Computed values

crystal  case  method  remark  result
polar o-phase (Pca21) Hf0.5Zr0.5O2 (001) film with 6 layers of metal ions and vacuum on both sides  polar along c, Hf and Zr alternating plane by plane, 1×2 supercell, 2 OH⁻ added to the positive end and 2 H⁺ added to the negative end of the polarization, 1 Mg replacing Hf and 1 missing O per 53 Å² cell, dopants placed in the outermost cation layer at the negative end  PBEsol on r2SCAN+rVV10 geometries  not checked against measurements; includes a lasting rearrangement of the host  E_sol(Mg), rock-salt MgO consumed, monoclinic HfO2 released -0.248 eV per Mg
vacuum-separated ZrO2 (001) slab containing 6 cation layers and constructed from the monoclinic structure (space group P21/c)  (2×1) surface supercell, unpassivated, 1 Mg_Zr + 1 V_O per 54 Å², dopants in the central layers  one-shot HSE06 on r2SCAN+rVV10 orbitals and geometries  not checked against measurements; the doped film is only metastable  E_sol(Mg), rock-salt MgO consumed, monoclinic ZrO2 released 1.464 eV per Mg